{"compound": "r-BN", "method": "LDA (VWN)", "effective mass of electrons [m_0]": 0.50}